formula & symmetry & method & remark & E_f [eV atom⁻¹] \\
\hline
ErPdBi & F-43m & vdW-DF-cx & - & -0.9 \\
BiAgP2S6 & P-1, #2 & PBE0 & it relaxed far from the starting structure & -0.3 \\